[HSE] scandium aluminate perovskite: computed largest energy gap near the Fermi level = 6.611 eV, computed HOMO-LUMO energy gap ΔEHL = 6.611 eV
[r²SCAN] CsCl-type uranium arsenide (110), thickness t = 14.6 Å (remark: doubtful: it includes the strain energy of another functional's geometry): surface energy per unit area = 0.88 J/m²
[HSE] Ba2YSnO6 [Fm-3m], F substituting for O, 1 in 18: substitution energy E_sub = -4.36 eV
[r²SCAN] trigonal ordered Sn0.25Si0.25Ge0.5 [P3m1], neutral antisite Ge on the Si sublattice (next to 1 Ge and 3 Si), 32-atom supercell: average nearest-neighbor outward relaxation at the defect site = 0.040 Å, largest host-atom relaxation distance = 0.041 Å
[r²SCAN] tetragonal Ti5WZn2 [I4/mmm]: volume per atom = 16.0 Å³ per atom
[r²SCAN] rhombohedral AlPt3Sc2 [R-3m]: average DOS within approximately ±0.4 eV of the Fermi level = 0.500 states/eV per atom
[PET-OMat-S (machine-learned potential)] monoclinic AgAl5Co2Cu2 (010) [Cm], thickness t = 4.0 Å: surface energy per unit area = 1.34 J/m²
[r²SCAN] Sc2IrRhPt2Zn2 [P-4m2]: average DOS within approximately ±0.4 eV of the Fermi level = 0.364 states/eV per atom, excess enthalpy over a mechanical mixture of F-43m ScRhPtZn and F-43m ScIrPtZn = -0.566 meV per atom